Relaxed structures from a DFT study of the reaction O-H* + SiCl4 → O-SiCl3* + HCl (first ligand exchange) on hydroxylated monoclinic HfO2(-111), with 2.3 terminal OH, 2.3 bridging OH and 2.3 H2O per nm²

They can include metastable forms, forms that only their symmetry keeps from distorting, and reference structures, such as a clean host or a free molecule. Many lattices were held, and may come from another functional. Learned potentials proposed many of the starting structures, and made any amorphous part.

A slab (4 Cl, 24 H, 36 Hf, 84 O and 1 Si atoms), relaxed in r2SCAN+rVV10 with the first 54 atoms held:
149
Lattice="11.8704 0 0 -4.9449 11.0328 0 0 0 30" pbc="T T F"
H 5.781 0.335 6.001
H 0.175 4.016 6.002
H 6.436 7.677 6
H 2.74 1.61 6.149
H 3.403 8.965 6.148
O 3.085 2.509 6.249
H 2.27 3.106 6.204
H 9.008 5.277 6.155
H 8.532 6.772 6.204
O 3.746 9.864 6.249
H 2.93 10.46 6.204
O -2.521 6.178 6.25
O 6.57 0.337 6.549
O 7.226 7.679 6.548
O 0.964 4.016 6.55
H 7.351 2.435 6.778
H 1.745 6.111 6.779
H -3.86 9.795 6.774
O 7.866 3.129 7.224
O 2.26 6.805 7.224
O -3.345 10.486 7.223
O 10.631 0.476 7.784
O 5.026 4.154 7.785
O -0.58 7.831 7.784
O 4.208 0.469 7.934
O -1.398 4.146 7.936
O 4.867 7.824 7.936
Hf 9.511 2.274 8.338
Hf 3.906 5.952 8.338
Hf -1.699 9.63 8.337
Hf 3.778 2.548 8.42
Hf -1.828 6.225 8.42
Hf 4.438 9.903 8.42
O 8.237 0.675 8.486
O 2.632 4.353 8.487
O -2.974 8.031 8.483
Hf 6.253 0.118 8.598
O 1.75 1.951 8.561
Hf 0.649 3.796 8.598
O 8.016 5.628 8.565
Hf 6.913 7.473 8.598
O 2.41 9.307 8.561
Hf 0.501 0.396 8.9
Hf 6.766 4.074 8.9
Hf 1.161 7.751 8.899
O 5.815 2.093 9.198
O 0.21 5.771 9.199
O 6.476 9.449 9.198
O -0.583 2.231 9.48
O 5.682 5.909 9.48
O 0.077 9.586 9.479
O 8.479 3.11 9.806
O 2.873 6.789 9.806
O -2.731 10.466 9.805
O 3.739 2.849 10.458
O -1.866 6.526 10.458
O 4.4 10.202 10.457
O 6.616 0.163 10.835
O 1.012 3.842 10.836
O 7.277 7.52 10.836
O 0.206 0.291 11.022
O 6.47 3.97 11.022
O 0.866 7.646 11.021
Hf 5.46 1.996 11.357
Hf -0.143 5.674 11.357
Hf 6.123 9.35 11.356
O 4.204 0.414 11.602
Hf -0.265 2.294 11.614
O -1.399 4.092 11.605
Hf 5.999 5.973 11.619
O 4.865 7.769 11.603
Hf 0.394 9.649 11.612
O 9.645 1.685 11.812
Hf 8.508 3.486 11.808
O 4.039 5.362 11.815
Hf 2.905 7.161 11.812
O -1.566 9.04 11.812
Hf -2.702 10.839 11.81
Hf 8.392 0.102 12.035
Hf 2.786 3.778 12.04
Hf -2.819 7.456 12.038
O 1.769 1.807 12.392
O 8.032 5.487 12.39
O 2.429 9.161 12.39
O 7.232 1.938 12.568
O 1.628 5.613 12.573
O -3.979 9.29 12.574
O 4.509 2.925 12.938
O -1.095 6.604 12.937
O 5.173 10.283 12.935
O -0.246 2.641 13.627
O 6.012 6.324 13.635
O 0.411 10 13.624
O 8.831 3.545 13.936
O 3.229 7.223 13.947
O -2.383 10.9 13.939
O 8.035 0.004 14.176
O 2.43 3.674 14.188
O -3.172 7.354 14.187
Hf 1.479 1.703 14.52
Hf 7.744 5.381 14.516
Hf 2.134 9.062 14.514
Hf 7.593 1.97 14.789
Hf 1.991 5.647 14.798
Hf -3.619 9.322 14.8
O 0.235 0.139 14.862
O 5.606 1.414 14.898
O 6.5 3.815 14.855
O 0.002 5.093 14.9
O 0.894 7.496 14.856
O 6.263 8.77 14.916
Hf 4.469 3.224 14.973
Hf -1.136 6.902 14.971
Hf 5.128 10.586 14.966
Hf -1.274 3.505 15.091
Hf 4.99 7.179 15.117
Hf -0.616 10.859 15.092
O 9.635 1.625 15.471
O 4.031 5.292 15.475
O -1.578 8.981 15.476
O 3.22 1.622 15.633
O 9.488 5.301 15.629
O 3.875 9.001 15.615
O 0.383 2.659 16.191
O 6.672 6.323 16.174
O 1.045 10.016 16.188
H 0.898 3.366 16.622
H 7.178 7.022 16.628
H 1.56 10.727 16.613
O 7.268 1.69 16.838
O 1.656 5.399 16.843
O -3.946 9.063 16.85
O 5.167 3.221 17.144
O -0.451 6.925 17.146
O 5.814 10.606 17.15
H 11.118 0.469 17.241
H 5.974 2.609 17.181
H 0.363 6.321 17.185
H -0.098 7.822 17.249
H 6.623 9.998 17.19
H 5.532 4.112 17.258
H 8.064 1.687 17.38
H 2.44 5.407 17.402
H -3.15 9.066 17.392
Cl 4.384 7.751 18.244
Cl 6.803 5.811 19.448
Si 4.925 6.487 19.743
Cl 3.642 4.925 19.777
Cl 4.825 7.495 21.488

A slab (4 Cl, 24 H, 36 Hf, 84 O and 1 Si atoms), relaxed in r2SCAN+rVV10 with the first 54 atoms held:
149
Lattice="11.8704 0 0 -4.9449 11.0328 0 0 0 30" pbc="T T F"
H 5.781 0.335 6.001
H 0.175 4.016 6.002
H 6.436 7.677 6
H 2.74 1.61 6.149
H 3.403 8.965 6.148
O 3.085 2.509 6.249
H 2.27 3.106 6.204
H 9.008 5.277 6.155
H 8.532 6.772 6.204
O 3.746 9.864 6.249
H 2.931 10.46 6.204
O -2.521 6.178 6.25
O 6.57 0.337 6.549
O 7.226 7.679 6.548
O 0.965 4.016 6.55
H 7.351 2.435 6.778
H 1.745 6.111 6.779
H -3.86 9.795 6.774
O 7.866 3.129 7.224
O 2.26 6.805 7.224
O -3.345 10.486 7.223
O 10.631 0.476 7.784
O 5.025 4.154 7.785
O -0.58 7.831 7.784
O 4.208 0.469 7.934
O -1.397 4.146 7.936
O 4.867 7.824 7.936
Hf 9.511 2.274 8.338
Hf 3.906 5.952 8.338
Hf -1.699 9.63 8.337
Hf 3.778 2.548 8.42
Hf -1.828 6.225 8.42
Hf 4.438 9.903 8.42
O 8.237 0.675 8.486
O 2.632 4.353 8.487
O -2.974 8.031 8.483
Hf 6.253 0.118 8.598
O 1.75 1.951 8.561
Hf 0.649 3.796 8.598
O 8.016 5.628 8.565
Hf 6.913 7.473 8.598
O 2.41 9.307 8.561
Hf 0.501 0.396 8.899
Hf 6.766 4.074 8.9
Hf 1.161 7.751 8.899
O 5.815 2.093 9.198
O 0.21 5.771 9.199
O 6.476 9.449 9.198
O -0.583 2.231 9.48
O 5.682 5.909 9.48
O 0.077 9.586 9.479
O 8.479 3.11 9.806
O 2.873 6.789 9.806
O -2.731 10.466 9.805
O 3.755 2.864 10.446
O -1.874 6.516 10.463
O 4.41 10.226 10.452
O 6.624 0.177 10.845
O 1.008 3.86 10.837
O 7.28 7.516 10.834
O 0.194 0.281 11.028
O 6.474 3.976 11.017
O 0.862 7.645 11.018
Hf -0.153 5.679 11.35
Hf 5.471 2.001 11.354
Hf 6.127 9.347 11.351
O 4.855 7.763 11.542
O 4.205 0.415 11.568
Hf -0.26 2.296 11.643
O -1.398 4.09 11.597
Hf 5.993 5.973 11.607
Hf 0.386 9.658 11.616
Hf 8.522 3.506 11.824
O 4.033 5.374 11.842
Hf 2.905 7.188 11.797
O -1.565 9.029 11.804
Hf -2.701 10.835 11.799
O 9.662 1.688 11.884
Hf 8.392 0.096 12.038
Hf 2.787 3.772 12.016
Hf -2.825 7.45 12.052
O 1.785 1.813 12.331
O 8.009 5.49 12.407
O 2.413 9.174 12.377
O 7.261 1.976 12.572
O 1.611 5.63 12.589
O -3.968 9.265 12.579
O 4.496 2.912 12.912
O 5.105 10.152 12.934
O -1.089 6.6 12.951
O 6.024 6.423 13.618
O 0.412 10.014 13.628
O -0.197 2.694 13.653
O 3.186 7.257 13.917
O -2.321 10.908 13.892
O 2.421 3.678 14.148
O 8.903 3.696 14.053
O 8.024 0.013 14.171
O -3.165 7.343 14.207
O 0.172 0.12 14.466
Hf 1.523 1.649 14.464
Hf 7.682 5.432 14.549
Hf 2.133 9.1 14.518
O 6.473 3.838 14.713
Hf 1.956 5.655 14.701
Hf 7.6 2.003 14.781
Hf -3.599 9.378 14.788
O 5.628 1.435 14.877
Hf 4.458 3.253 14.942
O 0.895 7.504 14.938
Hf 5.156 10.604 14.947
O -0.052 5.113 14.989
Hf -1.115 6.989 14.974
Hf 4.957 7.227 15.094
O 6.347 8.785 15.145
Hf -0.607 10.895 15.115
Hf -1.213 3.439 15.205
O 9.634 1.6 15.385
O 3.916 5.35 15.439
O -1.526 8.965 15.399
O 3.27 1.662 15.58
O 3.883 9 15.608
O 9.326 5.463 15.988
O 0.494 2.43 16.08
O 6.438 6.199 16.148
O 1.068 10.06 16.178
O -3.457 10.494 16.555
H 1.587 10.75 16.631
O 7.27 1.8 16.811
H 6.941 6.683 16.835
H 0.897 2.689 16.911
O 1.671 5.43 16.922
H 6.935 10.709 16.985
O 5.921 10.843 17.041
H 5.959 2.69 17.123
O 5.164 3.323 17.064
H 5.566 4.197 17.212
H 0.787 5.716 17.248
O -0.819 6.628 17.173
H 10.748 0.744 17.265
H -2.96 10.066 17.261
H 7.985 2.002 17.425
H 2.349 5.563 17.592
Si -2.314 5.773 17.723
Cl -3.429 7.713 17.704
Cl -1.213 3.74 17.807
H -0.637 7.369 17.768
Cl 7.792 4.687 18.372
Cl -1.664 6.13 19.76

A slab (3 Cl, 23 H, 36 Hf, 84 O and 1 Si atoms), relaxed in r2SCAN+rVV10 with the first 54 atoms held:
147
Lattice="11.8704 0 0 -4.9449 11.0328 0 0 0 30" pbc="T T F"
H 5.781 0.335 6.001
H 0.175 4.016 6.002
H 6.436 7.677 6
H 2.74 1.61 6.149
H 3.403 8.965 6.148
O 3.085 2.509 6.249
H 2.27 3.106 6.204
H 9.008 5.277 6.155
H 8.532 6.772 6.204
O 3.746 9.864 6.249
H 2.931 10.46 6.204
O -2.521 6.178 6.25
O 6.57 0.337 6.549
O 7.226 7.679 6.548
O 0.965 4.016 6.55
H 7.351 2.435 6.778
H 1.745 6.111 6.779
H -3.86 9.795 6.774
O 7.866 3.129 7.224
O 2.26 6.805 7.224
O -3.345 10.486 7.223
O 10.631 0.476 7.784
O 5.025 4.154 7.785
O -0.58 7.831 7.784
O 4.208 0.469 7.934
O -1.397 4.146 7.936
O 4.867 7.824 7.936
Hf 9.511 2.274 8.338
Hf 3.906 5.952 8.338
Hf -1.699 9.63 8.337
Hf 3.778 2.548 8.42
Hf -1.828 6.225 8.42
Hf 4.438 9.903 8.42
O 8.237 0.675 8.486
O 2.632 4.353 8.487
O -2.974 8.031 8.483
Hf 6.253 0.118 8.598
O 1.75 1.951 8.561
Hf 0.649 3.796 8.598
O 8.016 5.628 8.565
Hf 6.913 7.473 8.598
O 2.41 9.307 8.561
Hf 0.501 0.396 8.899
Hf 6.766 4.074 8.9
Hf 1.161 7.751 8.899
O 5.815 2.093 9.198
O 0.21 5.771 9.199
O 6.476 9.449 9.198
O -0.583 2.231 9.48
O 5.682 5.909 9.48
O 0.077 9.586 9.479
O 8.479 3.11 9.806
O 2.873 6.789 9.806
O -2.731 10.466 9.805
O 3.739 2.858 10.46
O -1.857 6.536 10.456
O 4.402 10.212 10.453
O 6.618 0.167 10.832
O 1.018 3.853 10.84
O 7.277 7.52 10.837
O 0.205 0.295 11.02
O 6.467 3.971 11.023
O 0.867 7.642 11.026
Hf 5.46 1.998 11.355
Hf -0.139 5.671 11.351
Hf 6.122 9.353 11.354
O 4.201 0.413 11.579
Hf -0.267 2.301 11.613
O -1.403 4.089 11.565
Hf 5.994 5.978 11.629
O 4.862 7.77 11.586
Hf 0.397 9.652 11.612
O 9.654 1.689 11.832
Hf 8.508 3.491 11.807
O 4.035 5.365 11.825
Hf 2.908 7.167 11.814
O -1.558 9.034 11.835
Hf -2.701 10.843 11.806
Hf 8.392 0.105 12.032
Hf 2.786 3.778 12.049
Hf -2.821 7.452 12.032
O 1.764 1.813 12.384
O 8.028 5.492 12.379
O 2.434 9.167 12.383
O 7.234 1.942 12.564
O 1.628 5.618 12.604
O -3.977 9.293 12.562
O 4.498 2.911 12.941
O -1.114 6.534 12.943
O 5.163 10.269 12.93
O -0.215 2.73 13.626
O 6.009 6.343 13.645
O 0.434 10.054 13.61
O 8.852 3.557 13.928
O -2.373 10.919 13.926
O 3.25 7.243 13.954
O 8.042 0.014 14.176
O 2.419 3.687 14.207
O -3.166 7.369 14.174
Hf 1.488 1.708 14.505
Hf 7.75 5.39 14.502
Hf 2.141 9.076 14.506
O 0.861 7.521 14.714
O 0.226 0.148 14.778
Hf 7.604 1.983 14.783
O 6.509 3.82 14.824
Hf 2.012 5.689 14.785
Hf -3.618 9.339 14.781
O 5.62 1.422 14.917
O 6.268 8.777 14.935
Hf 4.479 3.231 14.976
Hf -1.135 6.926 14.956
Hf 5.127 10.592 14.961
Hf -1.264 3.518 15.105
O 0.072 5.113 15.118
Hf -0.61 10.879 15.08
Hf 4.998 7.192 15.163
O 4.033 5.267 15.437
O -1.577 9.001 15.438
O 9.648 1.647 15.451
O 3.215 1.627 15.631
O -2.367 5.31 15.605
O 3.877 9.014 15.616
O 0.35 2.548 16.21
O 6.73 6.323 16.153
O 1.026 9.991 16.184
H 7.236 6.996 16.639
H 1.55 10.67 16.646
O 7.303 1.719 16.832
H 0.888 3.086 16.804
O -3.918 9.163 16.838
O 1.915 6.173 16.881
O 5.183 3.179 17.127
O -0.533 7.151 17.115
O 5.843 10.685 17.115
H 11.146 0.553 17.167
H 6.025 2.609 17.16
H 0.368 6.728 17.151
H -0.352 8.102 17.182
H 6.652 10.079 17.173
H 8.094 1.72 17.379
H 5.457 4.074 17.368
H -3.13 9.182 17.389
Cl 4.551 7.021 18.133
Si 2.666 6.178 18.267
Cl 2.859 4.302 19.028
Cl 1.683 7.306 19.646

A slab (3 Cl, 23 H, 36 Hf, 84 O and 1 Si atoms), relaxed in r2SCAN+rVV10 with the first 54 atoms held:
147
Lattice="11.8704 0 0 -4.9449 11.0328 0 0 0 30" pbc="T T F"
H 5.781 0.335 6.001
H 0.175 4.016 6.002
H 6.436 7.677 6
H 2.74 1.61 6.149
H 3.403 8.965 6.148
O 3.085 2.509 6.249
H 2.27 3.106 6.204
H 9.008 5.277 6.155
H 8.532 6.772 6.204
O 3.746 9.864 6.249
H 2.931 10.46 6.204
O -2.521 6.178 6.25
O 6.57 0.337 6.549
O 7.226 7.679 6.548
O 0.965 4.016 6.55
H 7.351 2.435 6.778
H 1.745 6.111 6.779
H -3.86 9.795 6.774
O 7.866 3.129 7.224
O 2.26 6.805 7.224
O -3.345 10.486 7.223
O 10.631 0.476 7.784
O 5.025 4.154 7.785
O -0.58 7.831 7.784
O 4.208 0.469 7.934
O -1.397 4.146 7.936
O 4.867 7.824 7.936
Hf 9.511 2.274 8.338
Hf 3.906 5.952 8.338
Hf -1.699 9.63 8.337
Hf 3.778 2.548 8.42
Hf -1.828 6.225 8.42
Hf 4.438 9.903 8.42
O 8.237 0.675 8.486
O 2.632 4.353 8.487
O -2.974 8.031 8.483
Hf 6.253 0.118 8.598
O 1.75 1.951 8.561
Hf 0.649 3.796 8.598
O 8.016 5.628 8.565
Hf 6.913 7.473 8.598
O 2.41 9.307 8.561
Hf 0.501 0.396 8.899
Hf 6.766 4.074 8.9
Hf 1.161 7.751 8.899
O 5.815 2.093 9.198
O 0.21 5.771 9.199
O 6.476 9.449 9.198
O -0.583 2.231 9.48
O 5.682 5.909 9.48
O 0.077 9.586 9.479
O 8.479 3.11 9.806
O 2.873 6.789 9.806
O -2.731 10.466 9.805
O 3.74 2.831 10.452
O -1.863 6.523 10.466
O 4.397 10.207 10.455
O 6.616 0.159 10.835
O 1.01 3.86 10.843
O 7.277 7.518 10.838
O 0.199 0.294 11.021
O 6.469 3.968 11.02
O 0.867 7.638 11.024
Hf 5.469 1.988 11.354
Hf -0.153 5.676 11.357
Hf 6.122 9.357 11.354
O 4.21 0.409 11.618
Hf -0.271 2.302 11.637
O -1.406 4.096 11.6
Hf 5.997 5.971 11.608
O 4.86 7.771 11.587
Hf 0.392 9.647 11.616
O 9.647 1.687 11.829
Hf 8.508 3.485 11.814
O 4.026 5.366 11.808
Hf 2.908 7.175 11.804
O -1.567 9.035 11.805
Hf -2.706 10.841 11.809
Hf 8.389 0.095 12.042
Hf 2.796 3.763 12.019
Hf -2.822 7.461 12.046
O 1.759 1.807 12.377
O 8.03 5.487 12.387
O 2.422 9.163 12.391
O 7.236 1.933 12.564
O 1.614 5.616 12.62
O -3.98 9.295 12.559
O 4.522 2.924 12.923
O 5.16 10.273 12.932
O -1.07 6.605 12.966
O 6.001 6.333 13.613
O 0.4 9.949 13.638
O -0.239 2.697 13.651
O 3.199 7.233 13.922
O -2.384 10.902 13.93
O 8.823 3.553 13.954
O 2.455 3.664 14.133
O -3.183 7.371 14.168
O 3.066 11.015 14.184
Hf 1.469 1.709 14.513
Hf 7.721 5.394 14.506
Hf 2.13 9.051 14.537
Hf 1.981 5.61 14.727
O 0.227 0.137 14.827
Hf 7.588 1.968 14.784
O 6.48 3.825 14.83
Hf -3.623 9.332 14.793
O 5.601 1.416 14.886
O 6.263 8.773 14.893
Hf 4.461 3.221 14.964
Hf -1.143 6.916 14.995
O 0.935 7.453 15.03
Hf 5.125 10.585 14.968
O 0.021 5.108 15.069
Hf 4.977 7.2 15.084
Hf -0.623 10.861 15.09
Hf -1.315 3.503 15.165
O 9.627 1.593 15.405
O 3.992 5.348 15.466
O -1.575 8.987 15.453
O 3.226 1.623 15.608
O 9.468 5.353 15.574
O 3.873 8.977 15.629
O 0.467 2.656 16.146
O 6.627 6.34 16.177
O 1.035 10.028 16.195
H 7.145 7.037 16.622
H 1.549 10.726 16.64
O 7.277 1.781 16.831
O 1.993 4.453 16.772
O -3.946 9.066 16.832
O 5.148 3.279 17.127
O 5.792 10.563 17.137
H 5.966 2.679 17.177
H 5.499 4.176 17.238
H 6.618 9.979 17.186
O -0.787 7.099 17.265
H 11.038 0.42 17.373
H 8.059 1.813 17.394
H 2.606 4.875 17.39
H -0.216 7.874 17.372
H -3.165 9.058 17.395
Si 0.831 3.47 17.55
Cl -1.413 3.563 17.838
H -0.41 6.395 17.832
Cl 1.612 1.953 18.695
Cl 0.852 5.013 19.178

A slab (3 Cl, 23 H, 36 Hf, 84 O and 1 Si atoms), relaxed in r2SCAN+rVV10 with the first 54 atoms held:
147
Lattice="11.8704 0 0 -4.9449 11.0328 0 0 0 30" pbc="T T F"
H 5.781 0.335 6.001
H 0.175 4.016 6.002
H 6.436 7.677 6
H 2.74 1.61 6.149
H 3.403 8.965 6.148
O 3.085 2.509 6.249
H 2.27 3.106 6.204
H 9.008 5.277 6.155
H 8.532 6.772 6.204
O 3.746 9.864 6.249
H 2.93 10.46 6.204
O -2.521 6.178 6.25
O 6.57 0.337 6.549
O 7.226 7.679 6.548
O 0.964 4.016 6.55
H 7.351 2.435 6.778
H 1.745 6.111 6.779
H -3.86 9.795 6.774
O 7.866 3.129 7.224
O 2.26 6.805 7.224
O -3.345 10.486 7.223
O 10.631 0.476 7.784
O 5.026 4.154 7.785
O -0.58 7.831 7.784
O 4.208 0.469 7.934
O -1.398 4.146 7.936
O 4.867 7.824 7.936
Hf 9.511 2.274 8.338
Hf 3.906 5.952 8.338
Hf -1.699 9.63 8.337
Hf 3.778 2.548 8.42
Hf -1.828 6.225 8.42
Hf 4.438 9.903 8.42
O 8.237 0.675 8.486
O 2.632 4.353 8.487
O -2.974 8.031 8.483
Hf 6.253 0.118 8.598
O 1.75 1.951 8.561
Hf 0.649 3.796 8.598
O 8.016 5.628 8.565
Hf 6.913 7.473 8.598
O 2.41 9.307 8.561
Hf 0.501 0.396 8.9
Hf 6.766 4.074 8.9
Hf 1.161 7.751 8.899
O 5.815 2.093 9.198
O 0.21 5.771 9.199
O 6.476 9.449 9.198
O -0.583 2.231 9.48
O 5.682 5.909 9.48
O 0.077 9.586 9.479
O 8.479 3.11 9.806
O 2.873 6.789 9.806
O -2.731 10.466 9.805
O 3.739 2.859 10.46
O -1.856 6.536 10.456
O 4.403 10.212 10.453
O 6.618 0.167 10.832
O 1.019 3.853 10.84
O 7.277 7.52 10.837
O 0.206 0.296 11.021
O 6.467 3.972 11.023
O 0.867 7.642 11.026
Hf 5.46 1.998 11.355
Hf -0.139 5.671 11.352
Hf 6.122 9.353 11.354
O 4.201 0.414 11.579
Hf -0.267 2.302 11.613
O -1.402 4.089 11.565
Hf 5.994 5.978 11.63
O 4.861 7.77 11.587
Hf 0.397 9.652 11.611
O 9.654 1.689 11.832
Hf 8.509 3.491 11.806
O 4.035 5.365 11.824
Hf 2.907 7.167 11.814
O -1.557 9.033 11.835
Hf -2.701 10.843 11.806
Hf 8.392 0.106 12.032
Hf 2.786 3.779 12.049
Hf -2.821 7.452 12.032
O 1.765 1.813 12.384
O 8.029 5.492 12.379
O 2.434 9.167 12.382
O 7.234 1.942 12.563
O 1.628 5.618 12.605
O -3.977 9.293 12.562
O 4.497 2.912 12.941
O -1.113 6.534 12.944
O 5.164 10.27 12.929
O -0.215 2.73 13.626
O 6.01 6.342 13.644
O 0.433 10.054 13.61
O 8.853 3.557 13.928
O -2.373 10.919 13.926
O 3.25 7.243 13.954
O 8.041 0.016 14.174
O 2.419 3.687 14.208
O -3.165 7.369 14.173
Hf 1.489 1.708 14.505
Hf 7.751 5.39 14.502
Hf 2.14 9.077 14.505
O 0.862 7.521 14.716
O 0.226 0.148 14.78
Hf 7.604 1.984 14.784
O 6.509 3.82 14.826
Hf 2.013 5.69 14.788
Hf -3.618 9.338 14.78
O 5.619 1.422 14.916
O 6.267 8.778 14.933
Hf 4.479 3.232 14.976
Hf -1.134 6.926 14.957
Hf 5.127 10.593 14.961
Hf -1.264 3.518 15.105
O 0.074 5.113 15.123
Hf -0.61 10.879 15.081
Hf 4.999 7.194 15.163
O 4.035 5.267 15.438
O -1.577 9 15.439
O 9.648 1.648 15.452
O 3.215 1.628 15.631
O -2.365 5.311 15.604
O 3.877 9.017 15.612
O 0.349 2.546 16.21
O 6.734 6.323 16.15
O 1.027 9.992 16.183
H 7.239 6.998 16.635
H 1.551 10.674 16.643
O 7.301 1.716 16.832
H 0.887 3.09 16.798
O -3.92 9.153 16.837
O 1.925 6.179 16.885
O 5.178 3.181 17.129
O -0.534 7.148 17.117
O 5.841 10.679 17.116
H 11.145 0.546 17.174
H 6.018 2.611 17.162
H 0.366 6.724 17.155
H -0.35 8.099 17.187
H 6.649 10.072 17.173
H 8.092 1.714 17.38
H 5.457 4.078 17.364
H -3.132 9.17 17.389
Cl 4.565 7.081 18.106
Si 2.684 6.231 18.266
Cl 2.904 4.384 19.086
Cl 1.701 7.399 19.612

A slab (3 Cl, 23 H, 36 Hf, 84 O and 1 Si atoms), relaxed in r2SCAN+rVV10 with the first 54 atoms held:
147
Lattice="11.8704 0 0 -4.9449 11.0328 0 0 0 30" pbc="T T F"
H 5.781 0.335 6.001
H 0.175 4.016 6.002
H 6.436 7.677 6
H 2.74 1.61 6.149
H 3.403 8.965 6.148
O 3.085 2.509 6.249
H 2.27 3.106 6.204
H 9.008 5.277 6.155
H 8.532 6.772 6.204
O 3.746 9.864 6.249
H 2.931 10.46 6.204
O -2.521 6.178 6.25
O 6.57 0.337 6.549
O 7.226 7.679 6.548
O 0.965 4.016 6.55
H 7.351 2.435 6.778
H 1.745 6.111 6.779
H -3.86 9.795 6.774
O 7.866 3.129 7.224
O 2.26 6.805 7.224
O -3.345 10.486 7.223
O 10.631 0.476 7.784
O 5.025 4.154 7.785
O -0.58 7.831 7.784
O 4.208 0.469 7.934
O -1.397 4.146 7.936
O 4.867 7.824 7.936
Hf 9.511 2.274 8.338
Hf 3.906 5.952 8.338
Hf -1.699 9.63 8.337
Hf 3.778 2.548 8.42
Hf -1.828 6.225 8.42
Hf 4.438 9.903 8.42
O 8.237 0.675 8.486
O 2.632 4.353 8.487
O -2.974 8.031 8.483
Hf 6.253 0.118 8.598
O 1.75 1.951 8.561
Hf 0.649 3.796 8.598
O 8.016 5.628 8.565
Hf 6.913 7.473 8.598
O 2.41 9.307 8.561
Hf 0.501 0.396 8.899
Hf 6.766 4.074 8.9
Hf 1.161 7.751 8.899
O 5.815 2.093 9.198
O 0.21 5.771 9.199
O 6.476 9.449 9.198
O -0.583 2.231 9.48
O 5.682 5.909 9.48
O 0.077 9.586 9.479
O 8.479 3.11 9.806
O 2.873 6.789 9.806
O -2.731 10.466 9.805
O 3.74 2.854 10.458
O -1.866 6.528 10.452
O 4.398 10.21 10.459
O 6.621 0.155 10.838
O 1.019 3.843 10.84
O 7.271 7.519 10.831
O 0.211 0.301 11.024
O 6.468 3.97 11.02
O 0.869 7.643 11.024
Hf 5.47 1.985 11.348
Hf -0.144 5.672 11.354
Hf 6.117 9.359 11.352
O 4.208 0.404 11.577
Hf -0.268 2.305 11.616
O -1.406 4.096 11.586
Hf 6.003 5.97 11.609
O 4.865 7.77 11.62
Hf 0.394 9.647 11.624
O 9.646 1.694 11.823
Hf 8.502 3.488 11.812
O 4.043 5.352 11.817
Hf 2.905 7.149 11.812
O -1.562 9.038 11.815
Hf -2.694 10.847 11.808
Hf 8.387 0.115 12.05
Hf -2.821 7.456 12.024
Hf 2.796 3.769 12.05
O 1.771 1.817 12.408
O 8.025 5.492 12.393
O 2.439 9.151 12.394
O 7.229 1.942 12.563
O 1.623 5.608 12.583
O -3.974 9.297 12.555
O 4.499 2.857 12.934
O -1.106 6.599 12.925
O 5.169 10.297 12.929
O -0.228 2.707 13.62
O 5.997 6.301 13.626
O 0.421 10.022 13.642
O 8.815 3.575 13.946
O -2.356 10.879 13.923
O 3.246 7.18 13.965
O 8.026 0.001 14.201
O 2.514 3.732 14.236
O -3.179 7.361 14.173
Hf 1.462 1.72 14.52
Hf 7.727 5.384 14.527
Hf 2.158 9.058 14.502
Hf 7.636 2 14.843
O 6.451 3.833 14.831
Hf 1.922 5.67 14.81
O 0.877 7.502 14.8
O 6.297 8.81 14.815
Hf -3.587 9.342 14.765
O 0.259 0.148 14.867
O -0.014 5.115 14.89
O 5.647 1.382 15.02
Hf 4.519 3.11 14.979
Hf -1.163 6.912 14.957
Hf 5.15 10.634 14.957
Hf -1.287 3.51 15.114
Hf 5.056 7.297 15.056
Hf -0.617 10.824 15.149
O 9.709 1.602 15.321
O -1.579 8.974 15.478
O 3.203 1.572 15.572
O 9.483 5.323 15.624
O 3.899 9.006 15.63
O 4.051 5.427 15.661
O 0.402 2.694 16.152
O 6.65 6.415 16.165
O 1.074 9.88 16.178
H 4.257 5.08 16.549
H 7.191 7.093 16.613
H 0.908 3.341 16.672
O 7.665 2.25 16.816
O -3.95 9.045 16.81
H 1.558 10.483 16.756
O 1.607 5.464 16.859
O 4.658 3.322 17.118
O -0.488 6.988 17.122
O 5.795 10.459 17.119
H 6.917 2.704 17.222
H 0.311 6.37 17.187
H -0.12 7.883 17.195
H 6.661 9.92 17.152
H -3.173 9.077 17.377
H 2.284 5.435 17.54
H 5.165 10.028 17.705
Cl 4.333 0.427 18.157
Si 4.229 2.502 18.391
Cl 2.317 2.885 18.99
Cl 5.461 2.886 19.962
